DFT results

compound  space group  case  method  length of the defect's N-N bond [Å]
wurtzite AlN  P63mc  Y on Al's site next to interstitial N, charge 0, Cs symmetry  PBEsol at r2SCAN's lattice  1.353
gallium(III) nitride  -  N_i–Sc_Ga complex, q = 0, point group C1, approximately Cs  HSE06 at r2SCAN's lattice  1.332